Relaxed structures from a DFT study of interstitial O near the interface of amorphous HfO2 on amorphous InGa3Zn2O8

They can include metastable forms and reference structures, such as a clean host or a free molecule. Learned potentials proposed many of the starting structures, and made any amorphous part.

A periodic cell (Ga60Hf80In20O321Zn40, charge +1, net moment 1 μB), relaxed in HSE06:
521
Lattice="11 11 0 -11 11 0 0 0 25.96" pbc="T T T"
O 6.223 8.462 0.008
Ga 0.866 4.89 0.077
O -2.865 12.633 0.211
Ga 0.863 15.886 0.219
O 0.629 1.311 0.371
O -5.122 8.768 0.43
O 0.668 12.376 0.439
Ga 1.74 9.333 0.555
Ga -9.24 9.425 0.594
O 4.432 5.778 0.699
O -0.764 5.922 0.688
O 0.171 8.312 0.735
O -6.873 11.029 0.696
O 4.278 10.972 0.67
O 4.497 16.724 0.746
O -7.706 8.404 0.927
O 3.354 8.439 0.864
O 0.34 19.233 0.943
Zn 4.756 12.878 1.029
O -0.709 16.889 0.952
In -1.274 2.435 1.112
O -2.9 9.83 1.147
Zn -6.261 12.851 1.11
In -1.184 13.482 1.191
O 7.728 9.964 1.284
O 1.703 5.571 1.595
Zn -3.702 7.88 1.616
O -3.833 16.816 1.616
Zn 7.029 7.931 1.738
Zn -3.508 11.646 1.728
Zn 7.3 11.839 1.712
O 1.808 16.567 1.706
O -3.827 5.835 1.787
Ga -6.319 9.681 1.939
In -1.233 20.761 1.885
In -1.02 9.742 1.972
O -9.925 10.407 2.021
O 1.124 10.387 1.977
Zn -5.415 15.666 2.03
Ga 0.259 6.818 2.136
Ga 4.487 9.76 2.095
Ga -9.619 12.297 2.134
Zn 5.676 15.557 2.106
Ga 1.418 12.303 2.186
O 3.162 13.017 2.231
O -7.912 13.068 2.223
O 6.202 13.598 2.163
O -5.018 13.763 2.27
Ga 0.486 17.824 2.302
O 0.535 2.985 2.395
In 3.311 6.803 2.413
O 0.604 14.059 2.434
O -2.077 18.742 2.369
O -1.859 7.665 2.525
O -1.561 11.818 2.512
O 9.35 11.845 2.459
Ga -2.142 16.659 2.54
O -2.173 3.673 2.583
O -2.1 14.769 2.587
In 3.436 17.763 2.559
Zn 2.566 3.889 2.679
Ga -2.222 5.534 2.748
Zn 2.606 14.841 2.739
O 5.158 8.049 2.815
O -4.998 10.952 2.806
O -5.839 7.988 2.922
O 1.535 7.876 3.01
O 5.765 11.032 2.984
O 1.707 18.893 3.176
O 4.119 5.008 3.345
O -0.445 5.676 3.435
O -7.47 10.162 3.41
O 4.206 15.879 3.404
O 3.361 10.106 3.521
Zn -3.58 13.986 3.522
O -0.436 16.83 3.57
Ga -9.282 9.705 3.727
Zn -7.009 12.019 3.69
Zn 4.044 11.976 3.74
Zn 7.507 13.787 3.681
Ga 1.522 9.644 3.773
Ga 0.146 4.014 3.897
Ga 0.133 15.108 3.919
O -0.906 20.652 4.023
O -0.692 9.644 4.084
O -9.804 11.713 4.12
O 1.176 11.747 4.109
O -2.885 17.051 4.291
Ga -4.25 10.616 4.434
O -2.775 6.001 4.489
Ga 6.716 10.631 4.485
In 10.077 11.756 4.506
In -2.063 18.96 4.526
O 1.861 4.276 4.565
In -1.973 7.962 4.604
In -0.92 11.816 4.556
O 1.867 15.251 4.603
Ga -5.561 7.855 4.729
Ga 5.337 7.853 4.683
O -3.918 8.856 4.722
O 6.984 8.857 4.705
O 3.38 6.959 4.855
O 7.994 11.963 4.934
O 3.387 17.833 4.927
O -2.977 11.894 4.965
O -0.76 2.917 5.053
Ga 3.41 5.103 5.147
O -0.754 13.971 5.055
O 6.574 14.537 5.144
O -4.392 14.551 5.13
Ga 3.434 16.007 5.21
O 3.676 12.946 5.299
O -7.333 12.954 5.278
O 1.595 9.289 5.612
Ga -3.831 16.197 5.562
O 1.63 20.307 5.568
Ga -3.846 5.152 5.661
O -5.159 6.408 5.748
O 5.806 6.409 5.696
O -5.198 11.216 5.892
O 5.854 11.237 5.991
In -9.114 12.272 6.044
In 1.895 12.261 6.047
Zn -5.968 13.93 6.147
Ga 2.72 18.99 6.147
Ga 2.74 8.032 6.185
Zn 5.047 13.865 6.225
O -6.464 8.665 6.333
O 4.542 8.68 6.364
O -1.267 7.896 6.528
O -1.302 18.904 6.457
O -0.212 0.323 6.567
O -0.193 11.34 6.599
Zn -0.011 20.326 6.625
Zn 0.005 9.334 6.724
Ga -3.634 12.066 6.727
Ga -0.585 3.376 6.82
O 4.015 4.542 6.817
Ga 7.446 12.098 6.774
Ga -0.556 14.418 6.816
O 4.06 15.492 6.879
Ga -6.3 10.367 7.066
Ga 4.728 10.368 7.12
O 1.029 2.647 7.339
O -0.497 5.125 7.301
O 1.052 13.666 7.326
O -3.08 16.209 7.267
O -0.472 16.162 7.3
O -3.099 5.168 7.364
Zn -5.381 7.244 7.433
Zn 5.646 7.232 7.401
O -7.997 11.01 7.386
O 3.017 10.997 7.398
O -4.718 13.303 7.546
O -1.934 2.3 7.594
O 6.316 13.295 7.613
O -1.918 13.362 7.578
Ga -1.879 17.61 7.621
Ga -1.901 6.589 7.658
O 2.023 7.396 7.735
O 2.016 18.426 7.737
O 8.291 10.742 7.789
O -2.729 10.778 7.773
O -3.619 7.645 8.218
O 7.377 7.642 8.236
Ga 9.905 11.604 8.218
Ga -1.143 11.695 8.182
Zn 0.902 5.864 8.285
Zn 0.913 16.885 8.31
O -5.241 10.397 8.549
O 5.762 10.38 8.621
In -3.338 14.607 8.642
In -3.323 3.572 8.732
O 0.428 9.766 8.681
O 0.379 20.816 8.656
Ga 4.19 4.669 8.756
Ga -3.578 9.415 8.821
Ga 4.199 15.649 8.81
O -6.468 6.643 8.91
O 4.529 6.645 8.883
Ga 7.435 9.406 8.864
Ga -8.823 10.337 8.893
Ga 2.199 10.322 8.911
Zn 1.759 2.657 9.042
Zn 1.778 13.644 9.028
O -0.814 6.865 9.24
Zn -5.556 12.529 9.158
Zn 5.48 12.493 9.208
O 3.77 13.849 9.176
O -7.245 13.88 9.153
O -0.812 17.902 9.217
Ga 2.837 7.369 9.464
O -4.999 15.632 9.544
Ga 2.84 18.384 9.462
O 2.352 5.445 9.608
O -7.56 9.175 9.564
O 3.448 9.154 9.59
O 5.996 15.612 9.617
O 2.369 16.451 9.617
Ga -0.285 8.665 10.011
O -9.057 11.773 9.974
O 1.957 11.765 9.979
O -1.113 11.992 10.013
O 9.891 11.981 10.046
Ga -0.285 19.691 10.009
O -2.064 9.316 10.095
O 8.938 9.314 10.134
O 7.167 13.037 10.145
O -3.845 13.064 10.056
In -4.689 6.628 10.193
In 6.317 6.637 10.175
O -4.604 8.832 10.445
O -2.14 15.165 10.416
O -2.144 4.142 10.493
O 6.425 8.828 10.497
O 1.328 7.8 10.618
O 1.331 18.836 10.605
Ga -1.46 5.853 10.711
Ga -6.162 9.881 10.658
Ga 4.854 9.859 10.68
Ga -1.453 16.869 10.677
O 1.1 3.14 10.778
O -6.179 11.697 10.757
O 4.834 11.676 10.803
O 1.116 14.139 10.756
Ga -2.715 11.953 10.974
Zn -10.522 11.448 11.144
Zn 0.461 11.439 11.098
Ga 8.315 11.926 11.051
O -2.869 6.86 11.168
In -7.688 12.988 11.204
In 3.324 12.98 11.202
O -2.867 17.848 11.174
Ga 1.828 4.794 11.409
Ga 1.849 15.78 11.422
Zn -3.762 14.491 11.515
Ga -3.077 8.832 11.629
Zn 7.235 14.468 11.601
O 3.511 4.002 11.717
O -0.042 5.311 11.729
Ga 7.954 8.795 11.69
O 3.552 15.002 11.705
O -0.024 16.327 11.679
O 0.086 9.586 11.841
O -5.916 6.649 11.877
O 5.081 6.658 11.853
O 0.088 20.603 11.861
In -0.73 14.157 11.999
In -0.724 3.144 12.078
O -3.357 10.708 12.152
O 7.728 10.672 12.25
O 4.498 9.332 12.384
O -6.517 9.356 12.363
Ga 4.721 5.045 12.517
Ga 1.138 8.023 12.496
O -2.632 13.11 12.459
O 8.357 13.097 12.545
Ga 1.133 19.043 12.493
Ga 4.734 16.039 12.553
O -0.023 1.282 12.833
O 2.107 6.311 12.834
O 0.002 12.308 12.784
O 2.118 17.329 12.824
O -8.191 11.939 12.917
O 2.842 11.957 12.935
O -4.775 15.103 12.94
O 6.258 15.143 13.033
Zn 5.695 8.035 13.177
Zn -5.327 8.058 13.152
O -3.431 8.288 13.316
O 1.308 14.744 13.301
O 1.26 3.696 13.362
O -0.4 7.388 13.426
O 7.596 8.225 13.377
Zn -0.575 10.439 13.434
O -0.409 18.404 13.399
Zn 10.383 10.405 13.482
Zn -7.556 10.218 13.619
Zn 3.463 10.223 13.617
O -1.274 15.202 13.792
O -1.295 4.191 13.88
Hf 0.265 5.496 13.898
Hf 0.261 16.526 13.855
Hf -3.596 11.802 14.029
Hf 1.561 1.909 14.114
O 2.1 8.615 14.06
Hf 7.444 11.814 14.126
Hf 1.563 12.959 14.065
O 2.104 19.615 14.068
O 4.338 5.252 14.37
Zn -2.066 7.538 14.425
O 4.31 16.224 14.404
Zn -2.097 18.404 14.525
Hf 3.2 6.926 14.699
O -2.055 10.696 14.65
O -5.273 13.017 14.68
Hf 3.179 17.916 14.698
O 8.945 10.685 14.767
O 5.743 13.051 14.765
O -6.069 7.915 14.945
O 4.927 7.953 14.965
O 0.591 10.862 15.024
Hf -5.211 15.016 15.011
O -10.436 10.808 15.062
Hf 5.774 15.031 15.078
O -4.864 10.609 15.228
O 6.129 10.638 15.278
O -2.553 13.143 15.263
O 1.709 5.645 15.363
O 8.491 13.134 15.398
O 1.675 16.666 15.36
O -7.678 10.571 15.524
O 3.334 10.556 15.521
O -7.963 13.401 15.503
O 3.009 13.412 15.507
O -3.622 16.061 15.538
O -0.905 16.94 15.603
O -3.632 5.037 15.707
O -0.852 5.911 15.674
O 0.353 13.296 15.676
O 0.412 2.199 15.775
Hf -1.827 15.06 15.791
Hf -1.804 4.073 15.891
O -2.987 7.947 16.048
Hf -1.051 11.89 16.007
Hf 1.592 9.488 16.136
Hf 9.974 11.846 16.137
Hf -6.369 11.98 16.098
Hf 4.593 11.984 16.125
Hf -9.4 9.464 16.161
O -3.048 18.871 16.164
Hf -4.82 8.846 16.36
Hf 6.182 8.874 16.416
O 2.698 7.673 16.59
O 2.734 18.671 16.6
O 0.034 8.119 16.695
O 0.02 19.107 16.696
O -5.529 14.955 16.996
O -0.002 4.064 17.128
Hf 0.748 6.21 17.051
Hf 1.817 13.998 17.125
O 5.425 14.99 17.099
O -0.021 15.149 17.071
Hf 0.699 17.208 17.064
Hf 1.872 2.978 17.157
O -0.855 10.408 17.388
O 5.481 7.216 17.53
O 10.174 10.374 17.505
O -5.449 7.164 17.55
Hf -1.842 8.541 17.619
O -4.982 12.229 17.574
O 5.923 12.215 17.635
O -1.453 12.901 17.747
O -2.554 15.316 17.686
Hf -1.842 19.505 17.72
O -2.507 4.25 17.847
Hf -4.163 5.545 17.829
O -3.499 9.69 17.791
Hf -4.125 16.674 17.755
O -1.429 1.795 17.942
O -6.033 9.707 17.854
O 4.974 9.72 17.936
O 7.519 9.728 17.874
O -8.812 10.082 17.911
O 2.21 10.089 17.879
O -7.426 12.885 17.889
O 3.484 12.907 17.904
O 2.243 4.828 17.995
O 2.191 15.821 18.015
Hf -7.261 8.064 18.423
Hf 3.689 8.111 18.415
O -2.701 6.85 18.549
O 1.038 12.71 18.468
O 1.138 1.761 18.568
O -2.731 17.888 18.669
Hf 5.249 13.813 18.837
Hf -5.638 13.864 18.778
O -0.175 5.722 18.866
Hf -0.97 14.715 18.883
O -0.219 16.814 18.91
Hf -0.887 3.58 18.97
O 1.642 7.509 18.977
O 1.723 18.52 19
Hf -4.541 10.937 19.124
Hf -0.823 11.504 19.108
Hf 6.403 10.926 19.209
Hf 10.093 11.342 19.294
Hf -8.247 11.502 19.302
Hf 2.638 11.521 19.341
O -4.945 15.842 19.353
O 6.206 15.67 19.543
O -0.819 19.508 19.525
O -0.963 8.481 19.566
O 3.899 17.413 19.649
O 3.847 6.494 19.658
O -4.02 13.148 19.817
O 6.897 13.066 19.818
Hf 1.825 5.599 19.883
O -2.55 10.769 19.904
Hf 1.793 16.622 19.913
O -6.273 11.901 19.964
O 4.578 11.969 20.015
O -7.668 9.415 20.079
O 3.252 9.42 20.089
O 0.776 10.724 20.107
O 8.346 10.794 20.111
Hf -1.491 6.517 20.197
O -10.158 10.813 20.223
O -2.16 15.606 20.239
O 0.812 3.854 20.302
O -1.123 13.11 20.291
O 0.691 14.941 20.342
O -6.699 14.42 20.438
Hf -1.523 17.559 20.445
O -1.037 2.017 20.471
O -1.979 4.55 20.532
Hf 0.986 8.752 20.495
O 4.162 14.478 20.458
Hf 1.026 19.784 20.494
O -4.759 9.615 20.751
O 6.114 9.773 20.938
Hf 4.812 5.338 21.123
O -8.494 12.57 21.144
O 0.369 6.746 21.249
O 2.231 12.655 21.154
Hf 4.716 16.333 21.221
O -2.887 7.414 21.325
Hf -3.275 14.252 21.323
Hf 7.476 14.333 21.266
O 0.453 17.848 21.265
O -2.972 18.711 21.293
Hf -2.74 9.42 21.424
Hf 0.674 2.211 21.496
Hf 0.387 13.417 21.648
O 2.711 5.545 21.688
O 2.679 16.656 21.74
Hf -6.564 9.108 21.834
Hf 8.081 9.643 21.809
Hf 4.366 9.049 21.856
O -4.296 15.936 21.925
O -0.759 20.477 21.916
O -5.731 7.222 22.016
O 5.295 7.188 22.013
O -0.664 9.459 21.979
Hf -6.667 13.017 22.003
Hf 4.101 13.031 22.01
O -4.353 5.003 22.079
O 2.25 8.436 22.117
O 2.34 19.499 22.156
O 4.173 10.978 22.512
O -2.697 11.36 22.457
O 6.145 13.227 22.509
O -1.674 13.983 22.54
O -1.789 16.842 22.472
O -6.562 10.978 22.558
O -4.63 13.252 22.634
O -2.405 2.881 22.911
O -6.708 14.954 22.897
O 4.213 15.028 22.946
Hf -3.736 17.679 22.943
Hf 1.675 6.674 23.025
Hf -3.931 6.793 23.012
O 0.498 3.376 23.099
Hf 1.657 17.831 23.072
O 0.48 0.89 23.209
O -3.683 8.873 23.246
O 0.724 14.6 23.218
O 0.396 12.006 23.298
O 7.198 8.715 23.491
O 8.648 10.794 23.462
O -2.012 6.116 23.585
Hf 0.123 10.027 23.72
O -2.793 11.475 23.737
Hf -0.365 21.153 23.713
Hf -1.205 15.443 23.801
Hf -1.287 4.246 23.897
O 0.576 8.101 24.041
O -6.626 8.9 24.03
O 4.254 8.935 23.997
O -7.78 12.671 24.004
O 0.357 19.239 23.98
O 3.181 12.717 24.065
O 0.357 5.698 24.37
O 3.138 6.336 24.352
Hf 7.055 13.267 24.417
O 3.11 17.393 24.434
O 5.813 5.969 24.477
O 0.364 16.853 24.543
O -5.156 6.106 24.57
Hf -7.038 10.834 24.605
Hf 3.988 10.873 24.557
Hf -4.061 13.171 24.632
O -3.007 14.931 24.646
Hf 1.321 2.113 24.664
O 6.062 11.351 24.662
Hf 1.298 13.221 24.713
Hf 4.124 4.499 24.764
Hf 4.118 15.507 24.849
O -2.512 17.615 24.752
O -1.401 9.542 24.851
O 1.921 10.288 24.944
O -4.912 11.214 24.92
O -9.051 10.296 24.967
O -2.944 3.984 25.113
Hf -0.963 7.317 25.131
Hf -3.513 9.665 25.146
Hf 7.507 9.978 25.134
Hf 4.633 7.453 25.343
O 2.317 3.81 25.424
O 5.409 14.038 25.435
Hf -0.81 18.39 25.4
O -1.439 20.418 25.431
O -0.323 3.458 25.519
Hf -6.48 7.48 25.477
O -2.976 7.545 25.507
O -5.672 14.012 25.511
O -0.34 14.542 25.547
O 2.354 14.842 25.572
Zn -3.716 16.389 25.733
Zn -3.659 5.587 25.839
O 8.177 12.332 25.87
